Relaxed structures from a DFT study of interstitial Ge near the interface of HfO2/SiO2 on Si0.75Ge0.25(001) strained to Si

They can include metastable forms and reference structures, such as a clean host or a free molecule. Learned potentials proposed many of the starting structures, and made any amorphous part.

A periodic cell (Ge45H8Hf66O260Si200), relaxed in HSE06:
579
Lattice="10.8885 10.8885 0 -10.8885 10.8885 0 1.0626 -0.3853 38.1647" pbc="T T T"
O 2.824 13.698 0.108
Si 1.545 2.001 0.177
O -2.569 8.215 0.159
Si 4.03 14.792 0.235
O -2.642 19.046 0.153
Si -1.477 20.167 0.19
Si -1.368 9.305 0.254
Si 4.032 9.406 0.318
Si -6.822 9.514 0.259
Si 1.996 18.046 0.301
Si -3.677 7.058 0.413
Si 1.578 12.682 0.362
Si -3.768 17.865 0.422
Si -1.786 3.635 0.502
Si 2.056 7.045 0.504
Si 7.48 12.733 0.513
Si -1.774 14.533 0.527
Si -3.429 12.784 0.56
Ge -5.852 15.872 0.802
Ge -8.022 11.197 1.439
Si 0.235 19.123 1.498
Si 0.237 8.146 1.583
Ge -5.311 8.279 1.616
Ge 2.806 10.987 1.57
Si 8.502 10.982 1.645
Si 5.658 13.712 1.631
Si 3.061 16.468 1.632
Ge 5.579 8.255 1.684
Si -2.366 11.015 1.651
Ge 0.043 2.83 1.758
Ge -2.606 5.456 1.76
Ge 0.053 13.722 1.784
Si -5.182 13.782 1.777
Ge -2.579 16.359 1.782
Si 3.076 5.615 2.025
Si -9.355 9.699 2.882
Si -1.099 6.815 3.021
Si 1.523 9.577 3.026
Ge -3.869 9.685 2.976
Ge 6.999 9.703 3.003
Si 4.282 12.311 2.957
Si -6.594 12.368 2.979
Ge 1.55 15.181 3.005
Si -1.059 17.764 2.973
Si -3.997 4.154 3.148
Ge 1.489 4.239 3.11
Si -6.558 6.89 3.094
Si -1.128 1.352 3.166
Si -1.121 12.258 3.204
Si 4.327 7.03 3.313
Si -3.891 15.05 3.257
Si -7.982 8.329 4.316
Si -2.545 2.787 4.43
Ge 2.925 2.794 4.423
Ge -2.499 8.226 4.37
Si -5.273 11.008 4.385
Si 5.604 11.016 4.418
Ge 2.923 13.692 4.362
Ge -2.487 19.12 4.358
Si -5.255 5.554 4.516
Si 0.164 5.565 4.523
Si 2.901 8.376 4.532
Si -10.619 10.926 4.464
Si 0.249 10.912 4.497
Si -2.483 13.68 4.517
Si 0.207 16.483 4.453
Si 5.668 5.569 4.568
Si 1.578 17.855 5.729
Si 1.578 1.426 5.841
Si -1.19 4.155 5.833
Si 4.263 4.192 5.813
Si -3.862 6.895 5.84
Si 1.555 6.932 5.804
Si -6.605 9.624 5.766
Si -1.155 9.584 5.794
Si 9.749 9.595 5.766
Si -3.908 12.329 5.774
Si 1.587 12.33 5.825
Si 6.976 12.343 5.77
Si -1.113 15.073 5.836
Si 4.25 15.068 5.785
Si 7.056 6.918 5.869
Si 4.29 9.694 5.876
Ge 8.361 10.964 7.138
Ge 2.902 16.461 7.149
Si 0.198 2.795 7.189
Si -2.508 5.541 7.208
Ge 2.903 5.553 7.192
Ge 0.165 8.222 7.21
Si -5.244 8.265 7.174
Si 5.663 8.28 7.206
Si -7.925 10.989 7.187
Ge -2.539 10.956 7.156
Si 2.956 11.051 7.239
Ge -5.276 13.678 7.164
Si 0.23 13.697 7.199
Ge 5.607 13.693 7.16
Si -2.469 16.439 7.207
Ge 0.185 19.115 7.172
Si -1.159 1.432 8.544
Si -1.152 12.326 8.536
Ge -3.91 4.194 8.577
Si 1.535 4.172 8.566
Si -6.575 6.886 8.55
Si -1.181 6.866 8.624
Si 4.318 6.892 8.564
Ge -9.322 9.632 8.563
Si -3.889 9.6 8.572
Ge 1.56 9.646 8.573
Si 7.019 9.618 8.582
Si -6.598 12.325 8.597
Si 4.297 12.365 8.631
Ge -3.89 15.079 8.56
Si 1.558 15.081 8.563
Si -1.153 17.767 8.616
Si 0.14 0.066 9.928
Si 2.941 2.856 9.911
Si -5.204 10.979 9.945
Si 0.135 10.965 9.935
Si 2.951 13.78 9.934
Ge -2.539 2.761 9.967
Si -5.276 5.544 9.972
Si 0.198 5.511 9.966
Si 5.626 5.537 9.961
Ge -7.929 8.233 9.97
Ge 2.959 8.242 9.974
Si -2.542 8.251 9.961
Si 8.365 8.258 9.957
Si 5.692 10.992 9.953
Ge -2.532 13.65 9.964
Si 0.211 16.407 9.964
Si 1.547 1.459 11.138
Si 1.551 12.36 11.137
Si -1.192 4.175 11.295
Si -3.914 6.899 11.3
Si 1.554 6.869 11.34
Si 6.984 6.899 11.287
Si -6.516 9.618 11.296
Si 4.376 9.623 11.296
Si -1.184 15.065 11.289
Si 1.561 17.756 11.347
Si 4.3 4.175 11.364
Si -1.205 9.61 11.366
Si 9.692 9.609 11.37
Si -3.892 12.29 11.407
Si 6.997 12.296 11.421
Si 4.303 15.079 11.393
Ge -7.937 11.052 12.508
Ge 2.953 11.058 12.507
Ge 0.162 2.715 12.552
Ge 0.167 13.61 12.556
Ge -2.567 5.537 12.697
Si 2.967 5.591 12.713
Si 0.194 8.238 12.69
Ge -2.561 16.427 12.688
Si 2.967 16.489 12.734
Si 0.199 19.127 12.694
Ge 5.684 8.249 12.759
Ge -5.209 8.253 12.768
Si -2.563 10.923 12.815
Si 8.33 10.922 12.817
Si -5.238 13.677 12.766
Si 5.653 13.683 12.782
Ge 1.555 4.13 13.892
Si -9.246 9.648 13.873
Si 1.641 9.649 13.867
Ge 1.557 15.019 13.904
Si -1.122 1.371 14.071
Si -1.159 6.905 14.084
Si -6.61 12.274 14.075
Si -1.121 12.259 14.067
Si 4.279 12.274 14.08
Si -3.908 15.048 14.145
Si -1.157 17.791 14.08
Si -3.908 4.163 14.164
Si -6.655 6.972 14.202
Si 4.234 6.963 14.189
Ge -3.861 9.58 14.368
Ge 7.029 9.576 14.363
Si 2.626 2.546 15.231
Si 0.01 5.262 15.235
Si 2.628 13.431 15.239
Si 0.008 16.15 15.238
Si 0.542 0.222 15.297
Si -2.189 3.02 15.32
Si -7.638 8.823 15.349
Si 3.251 8.818 15.34
Si 0.542 11.109 15.298
Si -2.191 13.909 15.311
Si 5.839 5.798 15.448
Si -5.845 10.479 15.403
Si 5.044 10.472 15.398
Si -5.05 5.807 15.46
Si -2.647 7.879 15.642
Si 8.24 7.873 15.635
O 1.554 1.423 15.743
O 1.553 12.311 15.744
O -1.088 4.151 15.798
O -1.095 15.042 15.794
O -3.837 6.801 15.908
O 7.05 6.795 15.895
H 0.77 5.869 16.346
H 0.764 16.76 16.35
O 3.053 3.339 16.579
O -2.747 13.133 16.638
O 8.145 13.131 16.648
O 3.06 14.215 16.59
O 0.297 10.277 16.696
O 0.292 21.166 16.694
O 2.464 8.676 16.805
H -5.609 10.91 16.81
H 5.277 10.897 16.808
O 2.458 19.561 16.81
O 5.138 5.402 16.865
O 5.127 16.306 16.874
O -1.995 8.109 17.136
O -1.999 18.988 17.13
Si 1.271 9.39 17.662
Si 1.262 20.276 17.661
Si 2.576 3.414 18.118
Si 2.576 14.296 18.127
O -4.449 14.41 18.097
O 6.443 14.429 18.086
O 1.053 4.007 18.229
O -0.859 5.94 18.172
Si -3.042 13.612 18.151
Si 7.843 13.62 18.157
O 1.053 14.888 18.228
O -0.855 16.824 18.172
Si 5.304 4.655 18.276
Si 5.299 15.552 18.279
Si -1.101 7.529 18.365
O 0.33 8.28 18.369
Si -1.107 18.411 18.361
O 0.32 19.17 18.37
O -1.684 3.498 18.636
O -1.684 14.383 18.632
O -8.228 12.826 18.74
O 3.808 4.252 18.787
Si -0.403 4.51 18.801
O -8.929 10.289 18.808
O 1.967 10.288 18.812
O 2.661 12.825 18.76
O 3.807 15.139 18.793
Si -0.402 15.394 18.802
O -3.393 12.362 19.089
O 7.472 12.383 19.105
O 5.944 5.58 19.444
O -4.953 5.585 19.451
Si -8.838 11.663 19.656
Si 2.055 11.656 19.673
O -1.871 7.766 19.799
O -1.885 18.643 19.792
O 0.544 1.27 20.027
O 0.548 12.143 20.048
O -4.225 10.06 20.116
O 6.655 10.068 20.123
O -0.186 4.727 20.375
Si -3.358 11.421 20.387
Si 7.522 11.428 20.394
O -0.185 15.607 20.376
O -1.771 11.123 20.619
O 9.113 11.131 20.599
Si -4.52 5.177 20.96
O -7.974 11.465 20.998
O 2.92 11.46 21.016
Si -4.517 16.069 20.955
Si -0.509 1.018 21.197
O -3.083 4.518 21.236
Si -0.507 11.902 21.219
O -3.08 15.41 21.242
Si -1.708 7.98 21.398
Hf -4.902 8.775 21.431
Hf 5.986 8.786 21.445
Si -1.709 18.865 21.388
O -5.627 15.043 21.576
O 5.263 15.038 21.584
O -4.525 6.644 21.671
O 6.365 6.649 21.663
O 3.23 5.75 21.824
O -0.552 8.931 21.812
O -3.839 12.093 21.766
O 7.054 12.086 21.784
O 3.232 16.633 21.823
O -0.549 19.822 21.778
O -0.87 2.397 22.047
Hf -1.196 4.451 21.978
O -6.741 8.207 22.049
O 4.147 8.214 22.041
Hf -1.19 15.333 21.983
O -0.861 13.285 22.06
O -1.597 6.558 22.226
O -3.061 8.548 22.203
O 7.834 8.548 22.202
O -1.587 17.449 22.226
O 2.831 3.139 22.311
Si 3.87 4.356 22.335
O 1.55 7.699 22.314
O 2.842 14.021 22.325
Si 3.873 15.245 22.346
O 1.545 18.576 22.301
O 0.161 0.267 22.468
Si 3.008 7.178 22.53
O 0.155 11.153 22.497
Si 3.002 18.059 22.529
O -5.48 10.23 22.715
O 5.4 10.244 22.73
Hf -7.779 11.903 22.907
Hf 3.131 11.907 22.924
O 0.375 4.801 23.295
Hf 0.698 9.223 23.304
O 0.382 15.674 23.306
Hf 0.688 20.107 23.282
O -8.305 9.94 23.417
O 2.597 9.948 23.445
Hf -3.33 6.615 23.49
Hf -3.326 17.505 23.482
Hf -4.319 11.71 23.652
Hf 6.568 11.717 23.674
O -6.019 12.792 23.691
O 4.877 12.801 23.738
O 1.569 1.806 23.864
O 1.586 12.689 23.881
O 3.831 4.575 23.993
O -4.432 4.982 23.978
O 3.829 15.475 24
O -4.431 15.878 23.972
Hf -0.468 1.526 24.084
O -2.047 4.847 24.103
Hf -0.453 12.408 24.114
O -2.484 12.835 24.149
O 8.39 12.855 24.148
O -2.044 15.73 24.093
O 3.341 7.189 24.202
O -5.023 7.578 24.222
O 5.869 7.586 24.209
O 3.332 18.08 24.202
Hf 1.828 3.816 24.31
Hf -6.459 9.171 24.268
Hf 4.44 9.175 24.289
Hf 1.839 14.699 24.329
O 0.571 7.81 24.831
O 0.567 18.694 24.814
Hf -0.471 6.013 24.882
O -2.161 7.418 24.935
O -0.23 10.59 24.903
O 10.621 10.589 24.86
Hf -0.471 16.9 24.879
O -2.166 18.303 24.936
O -4.668 10.122 25.025
O 6.222 10.131 25.041
Hf 5.026 5.892 25.139
Hf -3.404 14.465 25.149
O -7.189 11.183 25.202
O 3.715 11.185 25.25
Hf 7.489 14.475 25.169
Hf 5.032 16.776 25.151
O 0.094 3.052 25.388
O 0.117 13.93 25.417
O 1.368 5.459 25.605
O -4.338 12.541 25.641
O 1.369 16.35 25.612
O 6.568 12.537 25.684
Hf -6.374 13.05 25.804
Hf 4.53 13.042 25.875
O 2.696 2.981 26.022
O 2.71 13.873 26.049
O -5.314 14.865 26.07
O 5.575 14.865 26.086
Hf 2.15 7.285 26.176
O 3.706 8.739 26.189
O -7.186 8.753 26.179
Hf 2.152 18.177 26.166
O -4.18 6.22 26.477
O 6.686 6.247 26.473
O 3.747 5.992 26.667
O -2.264 9.732 26.665
O 8.608 9.73 26.666
O 3.752 16.887 26.675
O -1.102 5.969 26.762
O -1.112 16.849 26.754
Hf -2.578 7.537 26.934
Hf 8.294 7.549 26.932
Hf 10.523 10.411 26.917
Hf -4.057 10.577 26.879
Hf 6.833 10.62 26.901
O 1.445 0.748 26.977
Hf -0.347 10.39 26.957
O 1.473 11.628 27.04
O -2.903 14.614 27.035
O 1.268 19.979 27.02
O -2.911 3.718 27.067
O 1.288 9.087 27.051
Hf -7.887 10.44 27.064
Hf 3.031 10.43 27.091
O -0.94 12.307 27.187
O 9.908 12.324 27.164
Hf 0.913 2.687 27.281
Hf 0.944 13.567 27.308
O -6.213 11.766 27.455
O 4.697 11.753 27.52
O -4.347 8.755 27.698
O 6.499 8.802 27.715
Hf -4.385 15.784 28.029
Hf -4.382 4.878 28.052
O 1.933 6.862 28.231
O -0.909 7.894 28.195
O 1.946 17.764 28.227
O -0.932 18.768 28.181
O -0.516 3.892 28.34
O -3.623 11.992 28.267
O 7.26 11.994 28.34
O -0.503 14.755 28.345
O 2.219 3.753 28.448
Hf -2.018 13.348 28.503
Hf 8.871 13.359 28.53
O 2.235 14.641 28.486
O 4.903 14.526 28.619
O -6.003 14.565 28.593
Hf 3.374 5.429 28.652
O -2.87 6.147 28.706
Hf 3.373 16.328 28.662
O -2.88 17.03 28.692
Hf -0.935 5.826 28.916
Hf -0.947 16.696 28.892
O -5.662 6.356 29.01
O 5.207 6.37 29.001
O -8.157 9.699 29.04
O -0.259 10.288 29.046
O 10.584 10.288 28.982
O 2.78 9.67 29.059
Hf 0.798 19.354 29.123
Hf 0.832 8.469 29.156
Hf -5.316 12.736 29.221
Hf 5.594 12.735 29.36
O 0.847 1.83 29.453
Hf -5.038 8.274 29.549
Hf 5.769 8.305 29.541
O -3.597 14.32 29.504
O 0.922 12.708 29.552
O 7.294 14.324 29.564
O -5.462 10.409 29.698
O 5.406 10.445 29.824
O -7.181 12.349 29.968
O 3.731 12.351 30.064
Hf 2.296 2.897 30.299
O 0.184 6.893 30.295
O 0.171 17.748 30.251
O -1.642 12.694 30.394
O 9.233 12.726 30.426
Hf 2.363 13.815 30.363
O 2.857 5.057 30.532
O 7.382 8.188 30.524
O 2.915 15.934 30.549
O -3.423 8.221 30.551
Hf -7.214 10.328 30.638
Hf 3.617 10.325 30.707
Hf 10.826 11.315 30.706
Hf 0.003 11.329 30.764
O -1.334 4.62 30.89
O -1.359 15.463 30.899
O -6.4 8.45 31.04
O 0.77 20.179 31.019
O 4.426 8.434 31.069
O 0.901 9.302 31.075
O -5.015 13.189 31.23
O 5.838 13.37 31.401
Hf -2.976 14.053 31.499
Hf 7.918 14.083 31.562
O 1.843 0.778 31.653
O 1.056 3.606 31.814
O 1.968 11.644 31.786
O 1.052 14.513 31.816
O 3.492 3.26 32.1
Si -0.299 4.439 32.104
Si 7.701 8.347 32.095
Si -3.119 8.397 32.126
Si -0.323 15.316 32.117
O -3.837 15.73 32.175
O -3.779 4.887 32.267
Hf 0.325 7.79 32.334
O 3.488 14.212 32.251
Hf 0.25 18.688 32.29
O 2.451 7.112 32.448
O -1.656 7.859 32.434
O 9.828 10.938 32.418
Si -6.113 13.254 32.413
O 2.403 18.011 32.373
O -1.739 18.652 32.357
O -3.39 9.93 32.531
O 7.434 9.875 32.517
O -0.987 10.988 32.498
Hf 2.556 5.088 32.609
Hf 2.48 16.002 32.63
O -7.827 9.688 32.741
O -6.736 11.777 32.742
Si 4.825 13.44 32.682
O 0.39 5.726 32.782
O 7.769 12.534 32.782
O -3.076 12.569 32.776
O 0.341 16.632 32.764
O 6.478 7.506 32.877
O -4.328 7.562 32.902
O 3.247 9.761 32.912
Si -8.285 11.201 33.022
O 4.268 11.947 33.038
O 4.74 5.833 33.075
Hf -6.837 7.877 33.078
Hf 4.116 7.873 33.109
Si -2.468 11.133 33.13
Si 8.372 11.082 33.092
O 4.792 16.812 33.146
O -1.154 3.536 33.189
Si 6.391 5.848 33.21
Si 2.766 11.288 33.18
O -1.117 14.422 33.237
Si -4.448 5.927 33.27
O -5.424 13.89 33.704
O 5.43 14.155 34.015
O 0.308 19.583 34.057
O 0.534 8.506 34.182
O 1.768 0.584 34.339
O 1.941 11.623 34.489
O 2.5 5.09 34.619
O 2.45 16.101 34.587
O -3.645 16.662 34.594
O -3.59 5.865 34.661
O 8.23 10.913 34.718
Si -0.931 3.349 34.842
O -2.677 11.001 34.756
Si -0.897 14.309 34.895
O 3.415 18.519 34.943
O 3.617 7.452 35.028
O 0.586 2.759 35.128
O 3.434 2.206 35.18
Si -5.887 13.568 35.211
O 0.622 13.735 35.231
O -1.616 18.35 35.329
Si 1.875 1.767 35.449
O -1.208 4.819 35.428
O 8.751 13.347 35.385
O -2.104 13.416 35.45
O -1.212 15.799 35.413
O -1.393 7.344 35.486
O 3.476 13.402 35.493
Si 5.099 13.653 35.546
Si -0.134 19.028 35.5
Si -2.299 6.014 35.644
Si 2.651 6.311 35.646
Si 0.1 8 35.64
Si 1.952 12.811 35.605
Si -2.368 16.943 35.58
Si 2.451 17.366 35.593
Si 7.774 12.089 35.726
O 6.165 12.414 35.686
O -4.724 12.559 35.733
Si -3.115 12.185 35.767
O 0.943 17.885 35.873
O 4.959 4.074 35.991
O 1.218 6.895 36.134
O 0.09 9.133 36.83
O 5.435 14.659 36.785
O -0.123 20.09 36.757
O 1.814 1.174 36.949
O -2.949 5.994 37.128
O 1.86 12.142 37.072
O 2.879 16.84 37.069
O -2.989 16.934 37.062
O 3.206 5.635 37.177
H -5.1 9.616 37.183
H 5.694 9.563 37.236
O 8.107 11.677 37.239
H -0.212 3.653 37.341
O -2.836 11.748 37.282
H -0.218 14.566 37.365
Si 4.362 4.245 37.495
O 3.428 2.954 37.838
O 3.989 7.878 38.036
O -6.899 8.036 38.008
